| compound | space group | theory | magnetic moment [μB/atom] |
|---|---|---|---|
| Tl4PuCl7 | C2/m | r²SCAN+rVV10 | 0.00 |
| Zr2TiAuN | P4/mmm | DFT-r2SCAN | 0.00 |
| monoclinic NaCoZrSe3 | P2_1/m | DFT-r2SCAN | 0.00 |
| Y3AuN | Pm-3m | DFT-r2SCAN | 0.20 |
| hexagonal Co7Ge4 | P-6m2 | DFT-r2SCAN | 0.00 |
| tetragonal Rb2TlCdF6 | I4/m | DFT-r2SCAN | 0.00 |
| tetragonal ZrV2Ga2 | I4/mmm | DFT-r2SCAN | 0.00 |
| Cs2CuBr2Cl2 | Cmce | r²SCAN+U+rVV10 | 0.14 |